DFT results

compound	space group	method	remark	softest phonon mode frequency (negative if unstable) [cm⁻¹]
rhombohedral Ba$_2$Cu$_2$PtO$_6$	No. 166	r²SCAN	has imaginary modes	-170